crystal, space group, method, remark, result
CaAl2O4, P21/m, "r2SCAN with the gap of HSE06, with independent particles", -, highest principal long-wave refractive index 1.73; energy of the single oscillator that stands for its dispersion 12.9 eV
(110) In7AlP8 surface, F-43m, r2SCAN+rVV10, -, surface energy 0.87 J/m2
orthorhombic scandium molybdate, -, r2SCAN, -, formation energy -2.67 eV/atom
InSnTe2, R-3m, "r2SCAN, intrinsic part, bands filled at 300 K", two meshes differ by 14, spin Hall conductivity in r2SCAN with the spin along its own flow 7 ħ/e S/cm
zinc-blende CdSe, F-43m, G0W0 from r2SCAN (with r2SCAN's spin-orbit coupling added), -, computed least direct gap by G0W0 with spin-orbit coupling 1.53 eV; computed excess of the least direct gap over the band gap by G0W0 with spin-orbit coupling 0.00 eV
telluronevskite (Bi3TeSe2), -, HSE06, -, magnetic moment 0.00 μB/atom
Y2CoSi2, C2/m, PBEsol, -, magnetic moment 0.00 μB/atom
MgHgCd2S4, Pmn21, r2SCAN+rVV10, -, magnetic moment 0.00 μB/atom
Cs2AgZn2, R-3m, r2SCAN+rVV10, -, density 4.15 g/cm³; energy above competing phases 54 meV/atom; cohesive energy 1.59 eV/atom; states at Fermi level 0.64 per eV per atom
LiSrAs, Pnma, TASK, -, computed excess of the least direct gap over the band gap in TASK 0.00 eV
Na2CdSnS4, I-4, r2SCAN, -, volume 26.7 Å³/atom
(100) Hf4ZrN5 surface, I4/m, r2SCAN, -, work function 2.44 eV